Crystal, Space group, Functional, Remark, Mixing energy relative to PbTiO3 and SnTiO3 in the P4mm structure [meV per atom]
SnPbTi2O6, I4mm, HSE06, doubtful: it includes the strain energy of another functional's geometry, -4.822